Computed values

- CsAgSiTe₃ in Cmcm, orthorhombic: HSEsol formation energy per atom -0.5 eV/atom
- Li₃LaN₂ in I4̄2d, tetragonal: DFT-r2SCAN formation energy per atom -0.7 eV/atom
- gallium vanadate (GaVO₄) in I4̄3d, cubic: DFT-r2SCAN formation energy per atom -2.3 eV/atom
- Co₄NiGe in C2/m, monoclinic: DFT-r2SCAN formation energy per atom 0.0 eV/atom
- In7HfGe7BO28 in P1, no spin: DFT-r2SCAN formation energy per atom -2.0 eV/atom
- NaMgHf₂AuB₅ in P3̄m1, trigonal: DFT-r2SCAN formation energy per atom -0.7 eV/atom
- La₂AgAlB₉ in I4/mmm, tetragonal: DFT-r2SCAN formation energy per atom -0.6 eV/atom
- Sr₇V₄O₁₇ in R3̄m, rhombohedral: r2SCAN+rVV10 formation energy per atom -3.1 eV/atom
- BiPtO in P4/nmm: r2SCAN+rVV10 formation energy per atom -0.5 eV/atom
- ScMoO₃ in R3c, rhombohedral: r2SCAN+U formation energy per atom -2.9 eV/atom
- ScClF2 in Cmcm: HSE06+D3 formation energy per atom -3.5 eV/atom
- LiBe₂InTe₄ in Pmn2₁, orthorhombic: DFT-HSE06 formation energy per atom -0.6 eV/atom
- Hf3Pb2B4 in P-6m2: DFT-PBEsol formation energy per atom -0.7 eV/atom
- tetragonal lithium yttrium fluoride: rVV10 formation energy per atom -3.9 eV/atom
- Ca₅V₃O₁₃ in P6₃/m, hexagonal: r2SCAN+U formation energy per atom -3.0 eV/atom
- rutile TiO2 in P42/mnm: DFT-PBEsol formation energy per atom -3.1 eV/atom [measured: formation enthalpy = -218 kcal/mol (rutile, 298 K)]